Computed values

Task: estimate the r²SCAN result for low-density a-InGaZnO4 (5.53 g/cm³) with interstitial O (at a site where it rests at charge 0 as a peroxide ion, with O bonded to Ga at 1.91 Å, Zn at 2.02 Å, and O bonded to Zn at 1.90 Å, In at 2.20 Å) (remark: a learned potential made the glass; not checked against measurements, and a related check on crystals missed; a single hole may be bound too weakly; one site in one model; includes a lasting rearrangement of the glass; a lower form of another sort isn't counted).
Answer: effective correlation energy U -0.45 eV

Q: What does r²SCAN give for near-interfacial H_i defect in an a-Hf0.5Zr0.5O2/a-SiO2 stack (4.5 Å into the amorphous Hf0.5Zr0.5O2 from interface 1, bonded to 1 O at charge +2, bonded to 1 Hf + 1 Zr at charge -2) (remark: one site in one model; the H stays a proton, with its electrons on the stack's own atoms; its depth differs with its charge; the same calculation in HSE06 missed its lab check)?
A: The effective correlation energy U (charge 0) is -2.75 eV and the effective correlation energy U (charge -1) is 2.64 eV.

Task: estimate the HISS result for one N atom replacing one O atom in amorphous In-Ga-Zn oxide (In:Ga:Zn atomic ratio 4:2:3) (at an O site originally bonded to Ga at 1.83 Å, Zn at 2.03 Å, In at 2.18 Å) (remark: a learned potential made the glass; not checked against measurements, and a related check on crystals missed; a single hole may be bound too weakly; one site in one model).
Answer: effective correlation energy U 0.78 eV

Task: estimate the HISS result for a silicon vacancy near the interface between SiO2 and Si0.75Ge0.25(001) strained to the Si lattice (2.0 Å into the Si0.75Ge0.25 from interface 2, at a site bonded to 4 Si) (remark: one site in one model; the defect moves or rebonds away from this site; includes a wider rearrangement of the stack; not converged with the cell's size; the same calculation in HSE06 missed its lab check).
Answer: effective correlation energy U (charge -1) -0.01 eV

Task: estimate the r²SCAN result for N on O's site in amorphous In-Zn oxide (In:Zn = 1:2) (mean over sites) (remark: a learned potential made the glass; not checked against measurements, and a related check on crystals missed; a single hole may be bound too weakly).
Answer: effective correlation energy U 0.14 eV

Q: What does r²SCAN give for O-site N in amorphous In-Ga mixed oxide ([In]:[Ga] = 3:1) (at an O site originally bonded to Ga at 1.84 Å, Ga at 1.98 Å, In at 2.24 Å, In at 2.43 Å) (remark: a learned potential made the glass; not checked against measurements, and a related check on crystals missed; a single hole may be bound too weakly; one site in one model)?
A: The effective correlation energy U is -0.25 eV.

Q: What does DD-PBE0 give for interstitial O in amorphous In-Ga-Zn-O with an In:Ga:Zn atomic ratio of 2:3:1 (at a site where it rests at charge 0 as a peroxide ion, with O bonded to In at 2.13 Å, In at 2.19 Å, and O bonded to Ga at 2.00 Å, Zn at 2.01 Å) (remark: a learned potential made the glass; not checked against measurements, and a related check on crystals missed; a single hole may be bound too weakly; one site in one model)?
A: The effective correlation energy U is -1.63 eV.

Q: What does r²SCAN give for an oxygen vacancy close to the interface between amorphous Al2O3 and (-201) β-Ga2O3 (0.7 Å into the amorphous Al2O3 from interface 2, at a site bonded to 2 Al + 2 Ga) (remark: one site in one model; a lower structure may be missing; the same calculation in HSE06 missed its lab check)?
A: The effective correlation energy U (charge +1) is -0.09 eV.

Q: What does DD-PBE0 give for STHs (O-O peroxide defect, q = +2) in a-In-Ga-O (In/Ga = 1/2) (on atoms within a few Å of an O site at the top of the valence band, originally bonded to Ga at 1.84 Å, Ga at 1.88 Å, Ga at 1.96 Å) (remark: a learned potential made the glass; not checked against measurements, and a related check on crystals missed; a single hole may be bound too weakly; one site in one model)?
A: The effective correlation energy U is -0.89 eV.

Q: What does r²SCAN give for N on O's site in amorphous In-Ga-Zn oxide (In:Ga:Zn = 1:1:2) (at an O site originally bonded to Zn at 1.93 Å, Zn at 2.01 Å, In at 2.08 Å, Zn at 2.11 Å) (remark: a learned potential made the glass; not checked against measurements, and a related check on crystals missed; a single hole may be bound too weakly; one site in one model)?
A: The effective correlation energy U is 0.26 eV.

Task: estimate the HISS result for O-site N in amorphous In-Zn mixed oxide ([In]:[Zn] = 1:1) (at an O site originally bonded to Zn at 1.86 Å, Zn at 1.88 Å, In at 2.07 Å) (remark: a learned potential made the glass; not checked against measurements, and a related check on crystals missed; a single hole may be bound too weakly; one site in one model).
Answer: effective correlation energy U 1.12 eV

Task: estimate the HISS result for missing N atom near the interface of a Si3N4 film on Si(001) (0.2 Å into the amorphous Si3N4 from interface 2, at a site bonded to 3 Si) (remark: one site in one model; a nearby site is lower; a lower state of another sort isn't counted; the same calculation in HSE06 missed its lab check).
Answer: effective correlation energy U (charge +2) 0.08 eV, effective correlation energy U (charge +1) 0.63 eV and effective correlation energy U (charge 0) 0.14 eV

Task: estimate the HISS result for interstitial O in amorphous In-Ga-Zn-O with an In:Ga:Zn atomic ratio of 4:1:1 (at a site where it rests at charge 0 as a peroxide ion, with O bonded to Zn at 2.08 Å, In at 2.16 Å, and O bonded to In at 2.18 Å, In at 2.31 Å, Zn at 2.36 Å) (remark: a learned potential made the glass; not checked against measurements, and a related check on crystals missed; a single hole may be bound too weakly; one site in one model).
Answer: effective correlation energy U -0.97 eV

Task: estimate the HSE06 (relaxed in HSE06) result for one N atom replacing one O atom in amorphous In-Ga-Zn oxide (In:Ga:Zn atomic ratio 1:4:1) (at an O site originally bonded to Ga at 1.82 Å, Ga at 1.83 Å, Zn at 2.02 Å) (remark: a learned potential made the glass; not checked against measurements, and a related check on crystals missed; one site in one model; includes a lasting rearrangement of the glass).
Answer: effective correlation energy U 0.71 eV

Q: What does DD-PBE0 give for one N atom replacing one O atom in amorphous In-Ga-Zn oxide (In:Ga:Zn atomic ratio 1:2:1) (at an O site originally bonded to Zn at 1.87 Å, Zn at 1.91 Å, In at 1.99 Å) (remark: a learned potential made the glass; not checked against measurements, and a related check on crystals missed; a single hole may be bound too weakly; one site in one model; includes a lasting rearrangement of the glass)?
A: The effective correlation energy U is 0.38 eV.

Task: estimate the r²SCAN result for O2 as a molecular interstitial in an amorphous oxide with cation composition Ga:Zn = 1:5 (at a site beside a void where it rests at charge 0 as a triplet O2 molecule, with O bonded to Zn at 2.44 Å, and O bonded to Zn at 2.40 Å) (remark: a learned potential made the glass; not checked against measurements, and a related check on crystals missed; one site in one model).
Answer: effective correlation energy U 0.05 eV

Q: What does DD-PBE0 give for O2 as a molecular interstitial in an amorphous oxide with cation composition Ga:Zn = 1:2 (at a site beside a void where it rests at charge 0 as a triplet O2 molecule, with O bonded to no metal, and O bonded to no metal) (remark: a learned potential made the glass; not checked against measurements, and a related check on crystals missed; one site in one model; includes a lasting rearrangement of the glass)?
A: The effective correlation energy U is -0.29 eV.

Task: estimate the r²SCAN result for interstitial hydrogen close to the interface of SiO2 with the (001) face of silicon (model 2) (0.1 Å into the Si from interface 2, bonded to 2 Si at charge +1, bonded to 1 Si at charge -1) (remark: one site in one model; the same calculation in HSE06 missed its lab check).
Answer: effective correlation energy U (charge 0) 0.59 eV

Task: estimate the r²SCAN result for H_i near the interface of Si0.75Ge0.25 pseudomorphically grown on Si(001) (4.1 Å into the Si from interface 1, bonded to 2 Si at charge +1, bonded to 1 Si at charge -1) (remark: one site in one model; its depth differs with its charge; the same calculation in HSE06 missed its lab check).
Answer: effective correlation energy U (charge 0) -0.09 eV

Task: estimate the r²SCAN result for an O-O dimer formed by self-trapped holes (peroxide, defect charge +2) in an amorphous oxide with cation ratio In:Ga:Zn = 2:1:3 (on atoms within a few Å of an O site at the top of the valence band, originally bonded to Zn at 1.89 Å, Zn at 1.92 Å, Zn at 1.96 Å, In at 2.11 Å) (remark: a learned potential made the glass; not checked against measurements, and a related check on crystals missed; a single hole may be bound too weakly; one site in one model; the holes would rather be in the valence band).
Answer: effective correlation energy U -0.22 eV

Q: What does HSE give for a Si dangling bond (backed by three Si) near the interface of HfO2/nitrided SiO2 on Si(001) (1.1 Å into the Si from interface 1, the upper (001) face of Si against SiO2) (remark: one site in one model; this method failed its lab check)?
A: The effective correlation energy U (charge 0) is 0.32 eV.

Task: estimate the HSE06 (relaxed in HSE06) result for oxygen interstitial (O_i) in amorphous In-Zn oxide with In:Zn = 5:1 (at a site where it rests at charge 0 as a peroxide ion, with O bonded to In at 2.24 Å, In at 2.26 Å, In at 2.48 Å, and O bonded to Zn at 1.99 Å, In at 2.16 Å, In at 2.47 Å) (remark: a learned potential made the glass; not checked against measurements, and a related check on crystals missed; one site in one model; a lower form of another sort isn't counted).
Answer: effective correlation energy U -0.81 eV

Q: What does r²SCAN give for missing O atom near the interface of a SiO2 film on GaN(1-100) (0.7 Å into the amorphous SiO2 from interface 2, at a site bonded to 1 Ga + 1 Si) (remark: one site in one model; not converged with the cell's size; the same calculation in HSE06 missed its lab check)?
A: The effective correlation energy U (charge +1) is -0.62 eV.

Task: estimate the HISS result for near-interfacial H_i defect in an a-ZrO2/a-Al2O3 stack (3.3 Å into the amorphous ZrO2 from interface 1, bonded to 1 O at charge +1, bonded to 2 Zr at charge -1) (remark: one site in one model; the same calculation in HSE06 missed its lab check).
Answer: effective correlation energy U (charge 0) -3.98 eV

Task: estimate the HSE result for near-interfacial H_i defect in an a-HfO2/a-SiO2 stack (4.0 Å into the amorphous SiO2 from interface 2, bonded to 1 O at charge +1, bonded to 1 Si at charge -1) (remark: one site in one model; includes a wider rearrangement of the stack; its depth differs with its charge; this method missed its lab check).
Answer: effective correlation energy U (charge 0) -1.63 eV

Task: estimate the HSE result for one N atom replacing one O atom in amorphous In-Ga-Zn oxide (In:Ga:Zn atomic ratio 2:1:1) (at an O site originally bonded to In at 2.02 Å, In at 2.06 Å, In at 2.12 Å) (remark: a learned potential made the glass; not checked against measurements, and a related check on crystals missed; a single hole may be bound too weakly; one site in one model).
Answer: effective correlation energy U -0.34 eV

Q: What does HSE give for interstitial O in amorphous In-Ga-Zn oxide (In:Ga:Zn = 1:3:6) (at a site where it rests at charge 0 as a peroxide ion, with O bonded to Zn at 1.96 Å, Zn at 1.98 Å, and O bonded to Zn at 2.01 Å, Zn at 2.07 Å) (remark: a learned potential made the glass; not checked against measurements, and a related check on crystals missed; a single hole may be bound too weakly; one site in one model; includes a lasting rearrangement of the glass)?
A: The effective correlation energy U is -0.60 eV.

Q: What does HSE06 (relaxed in HSE06) give for interstitial O in amorphous In-Ga-Zn-O with an In:Ga:Zn atomic ratio of 5:1:3 (at a site where it rests at charge 0 as a peroxide ion, with O bonded to Ga at 2.03 Å, Zn at 2.14 Å, In at 2.37 Å, and O bonded to Zn at 2.13 Å, Zn at 2.21 Å, In at 2.31 Å) (remark: a learned potential made the glass; not checked against measurements, and a related check on crystals missed; one site in one model)?
A: The effective correlation energy U is -0.57 eV.

Task: estimate the HSE result for oxygen interstitial (O_i) in amorphous In-Zn oxide with In:Zn = 2:1 (at a site where it rests at charge 0 as a peroxide ion, with O bonded to In at 2.20 Å, In at 2.26 Å, and O bonded to In at 2.18 Å, In at 2.26 Å, In at 2.31 Å) (remark: a learned potential made the glass; not checked against measurements, and a related check on crystals missed; a single hole may be bound too weakly; one site in one model).
Answer: effective correlation energy U -0.39 eV

Q: What does DD-PBE0 give for interstitial O in amorphous In-Ga-Zn-O with an In:Ga:Zn atomic ratio of 3:2:1 (at a site where it rests at charge 0 as a peroxide ion, with O bonded to In at 2.35 Å, In at 2.38 Å, In at 2.44 Å, and O bonded to In at 2.13 Å, In at 2.17 Å, In at 2.43 Å) (remark: a learned potential made the glass; not checked against measurements, and a related check on crystals missed; a single hole may be bound too weakly; one site in one model)?
A: The effective correlation energy U is -0.02 eV.

Task: estimate the HSE result for near-interfacial H_i defect in an a-Al2O3/a-InGaZn4O7 stack (1.7 Å into the amorphous InGaZn4O7 from interface 2, bonded to 1 O at charge +1, bonded to 2 Zn at charge -1) (remark: one site in one model; its depth differs with its charge; this method missed its lab check).
Answer: effective correlation energy U (charge 0) -3.84 eV

Task: estimate the TASK result for interstitial C at the interfaces of SiO2 with both polar surfaces of 4H-SiC (2.4 Å into the 4H-SiC from interface 2, the C face, (000-1), of 4H-SiC against SiO2, bonded to 2 C at charge +2, bonded to 2 C + 2 Si at charge -2) (remark: one site in one model; the same calculation in HSE06 missed its lab check).
Answer: effective correlation energy U (charge +1) 0.23 eV, effective correlation energy U (charge 0) 1.32 eV and effective correlation energy U (charge -1) 0.49 eV